DFT-r2SCAN run on Si at the Σ13 (510)[001] STGB in bcc W, site of lowest segregation energy, one solute atom per 0.77 nm² finished: distance between the silicon solute and its closest tungsten neighbor = 2.47 Å, net atomic charge of the Si solute (Bader) = -0.75 e, atomic volume of the Si solute (Voronoi) = 12.7 Å3